Q: What does LAK give for a (001)-oriented surface of rock-salt yttrium nitride in No. 225 (film thickness 7.3 Å)?
A: The conduction band minimum below the vacuum level is 2.45 eV.

Task: estimate the PBE+D2 result for the (001) surface of open-framework Si (Si24) in Cmcm (6.4 Å film, hydrogen-capped).
Answer: conduction band minimum below the vacuum level 3.74 eV

Q: What does WC give for the (110) surface of CaCrO4 in I41/amd (10.4 Å film) (remark: doubtful)?
A: The conduction band minimum below the vacuum level is 5.04 eV.

Task: estimate the HSE06@PBE result for a (111)-oriented surface of cubic diamond (carbon) (hydrogen-terminated film, 6.2 Å thick).
Answer: conduction band minimum below the vacuum level 0.77 eV

Task: estimate the DFT (LDA) result for a (11-20)-oriented surface of GeSi₂C₂Sn in No. 156 (film thickness 6.9 Å).
Answer: conduction band minimum below the vacuum level 4.48 eV

Q: What does DFT-HSE06 give for the (110) surface of SnGeSi in C2/m (7.9 Å film, hydrogen-capped)?
A: The conduction band minimum below the vacuum level is 3.05 eV.

Q: What does DFT-r2SCAN give for a (11-20)-oriented surface of cadmium zinc selenide (CdZnSe₂) in No. 156 (film thickness 6.2 Å)?
A: The conduction band minimum below the vacuum level is 3.74 eV.

Task: estimate the DFT-PBEsol result for a (11-20)-oriented surface of CuPt-ordered In₂PAs in No. 160 (film thickness 6.3 Å).
Answer: conduction band minimum below the vacuum level 4.61 eV

Task: estimate the DFT-PBE result for a (11-20)-oriented surface of Mg₃SSe₂ in No. 156 (film thickness 6.2 Å).
Answer: conduction band minimum below the vacuum level 3.26 eV

Q: What does DFT-PBEsol give for the (010) surface of Ga5AlP6 in Cm (11.5 Å film)?
A: The conduction band minimum below the vacuum level is 4.40 eV.

Task: estimate the HSE06@PBE result for a (001)-oriented surface of tetragonal lead tungstate (film thickness 12.2 Å).
Answer: conduction band minimum below the vacuum level 3.60 eV

Task: estimate the DFT-PBE result for a (010)-oriented surface of magnesium cadmium zinc telluride (MgCd₂ZnTe₄) in No. 8 (film thickness 11.5 Å).
Answer: conduction band minimum below the vacuum level 3.81 eV

Q: What does PBE+D3(BJ) give for a two-dimensional structure of tin platinum sulfide (SnPtS₄) in No. 10 (1-layer)?
A: The conduction band minimum below the vacuum level is 4.86 eV.

Task: estimate the PBE0@PBE result for the (010) surface of Rb2S in Pnma (10.1 Å film).
Answer: conduction band minimum below the vacuum level 0.85 eV

Task: estimate the DFT-HSE06 result for a two-dimensional structure of BiSnSbSe₄ (remark: doubtful).
Answer: conduction band minimum below the vacuum level 5.39 eV

Q: What does DFT-HSE06 give for the (010) surface of In3P2Sb in Imm2 (6.4 Å film)?
A: The conduction band minimum below the vacuum level is 4.23 eV.

Task: estimate the rVV10 result for a two-dimensional structure of tungsten ditelluride in No. 160 (1-layer).
Answer: conduction band minimum below the vacuum level 3.80 eV

Task: estimate the PBE+D3 result for the (0001) surface of hexagonal Na3Sb in P63/mmc (14.3 Å film).
Answer: conduction band minimum below the vacuum level 1.70 eV
When Na3Sb (hexagonal, P63/mmc) is measured, the electron affinity is 2.5 eV (n-type photocathode).

Task: estimate the DFT-r2SCAN result for a (11-20)-oriented surface of Sn₂SSe in No. 166 (film thickness 8.3 Å).
Answer: conduction band minimum below the vacuum level 3.72 eV

Q: What does DFT-PBE give for a (010)-oriented surface of SnSi₂Ge₃ in No. 44 (hydrogen-terminated film, 12.1 Å thick)?
A: The conduction band minimum below the vacuum level is 3.34 eV.

Task: estimate the DFT-PBE result for a (11-20)-oriented surface of lead sulfide in No. 186 (film thickness 4.1 Å).
Answer: conduction band minimum below the vacuum level 3.07 eV
In the lab, PbS (Fm-3m) shows an electron affinity of 4.6 eV (300 K).

Task: estimate the DFT (LDA) result for a two-dimensional structure of boron nitride in No. 187 (number of layers: 3).
Answer: conduction band minimum below the vacuum level 1.76 eV
Measurements on BN (cubic, F-43m) find an electron affinity of -0.3 eV.

Task: estimate the DFT-r2SCAN result for a (010)-oriented surface of SnGeSb₂Te₅ in No. 8 (film thickness 12.2 Å).
Answer: conduction band minimum below the vacuum level 3.98 eV

Q: What does vdW-DF2 give for a (100)-oriented surface of ZnBaPF in No. 129 (film thickness 6.3 Å)?
A: The conduction band minimum below the vacuum level is 2.69 eV.